Simulation summary

Cs2K2CdP2 (R-3m), (11-20) surface, 11.5 Å film / SevenNet-0 (machine-learned potential) / surface energy σ 0.18 J m⁻²